First-principles data

formula	case	method	remark	result
nitrogen incorporated in place of oxygen in the amorphous InGaZnO4 network	O site whose first shell was Ga (1.88, 1.96 Å), Zn (2.08 Å) and In (2.28 Å), electron chemical potential at the CBM, atomic chemical potentials set by ½N2 and ½O2	DD-PBE0	a learned potential made the glass; not checked against measurements, and a related check on crystals missed; one site in one model	formation energy in charge state +1 5.66 eV; formation energy in charge state -1 3.36 eV
AlI2(ads) on Al-terminated CuAl2(001), θ phase	-	rev-vdW-DF2	this method missed its lab check	formation energy relative to Al(s), HI(g) and H2(g) -3.30 eV
NH2 on O-precovered Mo(110) (10.7 O/nm²)	simulation cell of 1.12 nm² in the surface plane	rev-vdW-DF2	this method missed its lab check on clean surfaces; the layer has a lower arrangement that the search missed	formation energy referenced to gas-phase NH3 and H2 -1.20 eV; change in adsorption energy relative to the clean surface (positive = weaker binding) 0.04 eV
single hydrogen atom at an oxygen vacancy site in amorphous In-Ga-Zn oxide, cation ratio In:Ga:Zn = 1:4:1	mean over 3 sites with 1 In + 1 Ga + 1 Zn around the site, Fermi level at the conduction band minimum, against ½O2 and ½H2	HSE06	a learned potential made the glass; not checked against measurements	formation energy in charge state +1 3.49 eV
Ru(PhEt) adsorbed on Ru(10-11)	PhEt: ethylbenzene	RPBE//rev-vdW-DF2	the same calculation in rev-vdW-DF2 missed its lab check	formation energy relative to Ru(s), CH4(g) and H2(g) 8.25 eV
Cp adsorbed on Ru/Si-terminated CsCl-type RuSi(110)	-	rev-vdW-DF2	this method missed its lab check	formation energy referenced to gas-phase CH4 and H2 5.10 eV
an interstitial O2 molecule in amorphous In-Zn oxide (In:Zn = 2:1)	at a site beside a void where it rests at charge 0 as a triplet O2 molecule, with O bonded to no metal, and O bonded to no metal, Fermi level at the conduction band minimum, against O2 gas	HSE06 (relaxed in HSE06)	a learned potential made the glass; not checked against measurements, and a related check on crystals missed; without dispersion; one site in one model	formation energy in charge state 0 1.54 eV; formation energy in charge state -1 0.71 eV; formation energy in charge state -2 0.48 eV
self-trapped holes (peroxide, charge state +2) in amorphous In-Zn-O (In:Zn = 1:3)	on atoms within a few Å of an O site at the top of the valence band, originally bonded to Zn at 1.90 Å, Zn at 1.92 Å, Zn at 2.01 Å, Zn at 2.06 Å, Fermi level at the conduction band minimum, against the perfect film	HSE06	a learned potential made the glass; not checked against measurements, and a related check on crystals missed; one site in one model	formation energy in charge state +2 3.07 eV
interstitial O near the interface of SiO2 on Si3N4	3.2 Å into the amorphous Si3N4 from interface 1, bonded to 2 Si at charge 0, bonded to 2 Si at charge -2, Fermi level at the VBM of amorphous Si3N4, against O2 molecules	HISS	one site in one model; not checked against measurements	defect formation energy in charge state 0 -3.73 eV
an O vacancy near the interface of amorphous SiO2 on amorphous InGaZnO4	3.0 Å into the amorphous SiO2 from interface 2, at a site bonded to 2 Si, Fermi level at the VBM of amorphous InGaZnO4, against O2 molecules	HSE06	one site in one model; not converged with the cell's size; not checked against measurements	defect formation energy in charge state +2 -2.45 eV
single H2O inserted into amorphous In-Ga-Zn oxide (4:2:3 cation ratio) as an intact molecule or an OH pair	at a site beside a void where it rests at charge 0 as two hydroxyls, with O bonded to Zn at 1.93 Å, Ga at 1.96 Å, and O bonded to Ga at 1.92 Å, Zn at 1.97 Å, In at 2.44 Å, Fermi level at the conduction band minimum, against water vapour	HISS	a learned potential made the glass; not checked against measurements, and a related check on crystals missed; without dispersion; one site in one model	formation energy in charge state 0 -1.21 eV
CH3CCH3 adsorbed on Si-terminated C49-TiSi2(021) (axes a < c < b)	-	optB88-vdW//rev-vdW-DF2	the same calculation in rev-vdW-DF2 missed its lab check	formation energy referenced to gas-phase CH4 and H2 2.08 eV
Si-terminated hexagonal MoSi2(10-11) with adsorbed MoH	-	optB88-vdW//rev-vdW-DF2	the same calculation in rev-vdW-DF2 missed its lab check	E_form (ref. Mo(s), H2(g)) 0.80 eV
Mo(NH2)(HF)F2* on the Mo/N-terminated β-Mo2N(001) surface	-	optB88-vdW//rev-vdW-DF2	the same calculation in rev-vdW-DF2 missed its lab check; some starts fell apart, so it may be short-lived	formation energy ΔEf with respect to solid molybdenum and gaseous HF, NH3 and H2 -3.84 eV
F interstitial in amorphous In-Ga-Zn-O (In:Ga:Zn = 2:1:3)	site of a twofold-coordinated fluoride anion at charge -1, F–Zn and F–In distances of 1.94 and 2.35 Å respectively, Fermi energy at the conduction band edge, with respect to ½F2	r²SCAN	a learned potential made the glass; not checked against measurements; one site in one model	formation energy in charge state -1 -2.82 eV
Ir surface vacancy at the fcc Ir (100) surface	larger periodic cell containing 175 sites, ideal bulk-truncated surface	GGA-PBEsol	not checked against measurements	formation energy relative to the bulk 0.86 eV
Cu(111) with adsorbed cyclo-CH2CH2CHCHCH2CHCHCH	-	optB88-vdW//rev-vdW-DF2	the same calculation in rev-vdW-DF2 missed its lab check	formation energy referenced to gas-phase CH4 and H2 7.98 eV
missing O atom near the interface of amorphous Al2O3 with amorphous SiO2	4.4 Å inside amorphous Al2O3 from interface 1, site with 3 bonds to Al, EF set at EV of amorphous Al2O3, exchange with O2 molecules	r²SCAN	one site in one model; not checked against measurements	defect formation energy in charge state 0 6.20 eV; defect formation energy in charge state -1 10.74 eV; defect formation energy in charge state -2 15.19 eV
F_O defect in a-In-Ga-Zn-O with a cation ratio of In:Ga:Zn = 2:1:2	O site, original bond lengths Ga–O 1.94 Å, Zn–O 1.98 and 1.99 Å, In–O 2.22 Å, EF at the CBM, referenced to ½F2 and ½O2	HSE06 (relaxed in HSE06)	a learned potential made the glass; not checked against measurements; one site in one model	formation energy in charge state +1 -0.65 eV; formation energy in charge state -1 1.44 eV
ZnCl on Rh(111)	-	r²SCAN+rVV10//rev-vdW-DF2	the same calculation in rev-vdW-DF2 missed its lab check; the slab's lower magnetic state isn't used	formation energy relative to Zn(s), HCl(g) and H2(g) -1.76 eV
CCCC* on Al-terminated Al3Ta(110)	-	RPBE//rev-vdW-DF2	the same calculation in rev-vdW-DF2 missed its lab check	formation energy referenced to gas-phase CH4 and H2 8.93 eV
a vacancy of Ru in amorphous Ru46W28N26	mean over sites	r²SCAN	not checked against measurements; a learned potential made the glass; only 2 sites gave a value; sites were chosen for an easy hop of the host's atom	energy to form the vacancy, with the removed Ru atom placed in bulk Ru 0.96 eV
SiHF2 adsorbed on Si-terminated NbSi2(10-12)	-	optB88-vdW//rev-vdW-DF2	the same calculation in rev-vdW-DF2 missed its lab check	formation energy E_f with respect to gaseous HF, SiH4 and H2 -3.18 eV
interstitial chlorine in amorphous indium zinc oxide (In:Zn = 1:5)	averaged over sites, EF = CBM, ½Cl2 reference	HSE06 (relaxed in HSE06)	a learned potential made the glass; not checked against measurements	formation energy in charge state -1 -0.75 eV
PF2* on Al/Co-terminated CoAl(110)	-	r²SCAN+rVV10//rev-vdW-DF2	the same calculation in rev-vdW-DF2 missed its lab check; the slab's lower magnetic state isn't used	formation energy E_f with respect to gaseous HF, PH3 and H2 -3.22 eV
self-trapped-hole peroxide state (q = +2) in a-In-Ga-Zn-O with In:Ga:Zn = 2:3:1	on atoms within a few Å of an O site at the top of the valence band, originally bonded to Ga at 1.86 Å, Zn at 1.88 Å, In at 2.06 Å, Fermi level at the conduction band minimum, against the perfect film	HSE06	a learned potential made the glass; not checked against measurements, and a related check on crystals missed; one site in one model; includes a lasting rearrangement of the glass	formation energy in charge state +2 3.84 eV
Al(CH3CH(CH2)CH3)(CH3CH(CH3)O) adsorbed on Al-terminated Al3Ti(110)	-	RPBE//rev-vdW-DF2	the same calculation in rev-vdW-DF2 missed its lab check	formation energy ΔEf with respect to solid aluminum and gaseous CH4, H2O and H2 4.31 eV
F dopant at the O site of amorphous Ga-Zn-O with cation ratio Ga:Zn = 1:1	for EF at the conduction band minimum and ½F2 and ½O2 reservoirs, at the oxygen site formerly bound to gallium at 1.84 and 1.89 Å and zinc at 1.91 Å	HSE06 (relaxed in HSE06)	a learned potential made the glass; not checked against measurements; one site in one model; includes a lasting rearrangement of the glass	formation energy in charge state -1 0.16 eV
CH3N(CH2)CH2* on Al/Rh-terminated RhAl(110)	-	RPBE//rev-vdW-DF2	the same calculation in rev-vdW-DF2 missed its lab check	formation energy E_f with respect to gaseous CH4, NH3 and H2 4.13 eV
O interstitial in amorphous In-Ga-Zn-O (In:Ga:Zn = 3:1:2)	site geometry at q = 0: peroxide, O(1)–Zn 2.16 Å, O(1)–In 2.21, 2.40 Å, O(2)–In 2.12, 2.25 Å, EF = EC, ½O2 reference	HISS	a learned potential made the glass; not checked against measurements, and a related check on crystals missed; one site in one model; includes a lasting rearrangement of the glass	formation energy in charge state -2 -2.13 eV
interstitial chlorine in amorphous indium gallium oxide (In:Ga = 2:1)	site that at charge -1 holds Cl as chloride bridging one Ga cation at 2.33 Å and two In cations at 2.64 and 2.92 Å, Fermi energy at the conduction band bottom, half of one Cl2 molecule as reference	HSE06	a learned potential made the glass; not checked against measurements; one site in one model; includes a lasting rearrangement of the glass	formation energy in charge state -1 -0.38 eV
CHCHCHCHCH* on Si-terminated TaSi2(10-12)	-	rev-vdW-DF2	this method missed its lab check	formation energy referenced to gas-phase CH4 and H2 4.92 eV